Formula, Symmetry, Functional, net spin moment [μ_B/atom]
PtBe2Se3, "P42/mmc, tetragonal", r2SCAN, 0.0
WMgO4, "Pbcn, orthorhombic", r²SCAN+rVV10, 0.0
Ir2CaGe2, "I4/mmm, tetragonal", r²SCAN+rVV10, 0.0
LiGaTe2O6, "P21/c, monoclinic", r2SCAN, 0.0
Bi2HgSe2Br4, P21/c, PBEsol, 0.0
Bi2Pd2Ba, "P4/nmm, tetragonal", r²SCAN+rVV10, 0.0
Al4TiC4, "I4/m, tetragonal", r2SCAN, 0.0
BN, "Imm2, orthorhombic", r²SCAN+D4, 0.0
PdTeSe, "P3m1, trigonal", optB86b-vdW, 0.0
GaNaTe2, "Fdd2, orthorhombic", r²SCAN+rVV10, 0.0
AgRbTe, "Pnma, orthorhombic", r²SCAN+rVV10, 0.0
Ti4AlN3, "P-6m2, hexagonal", r2SCAN, 0.0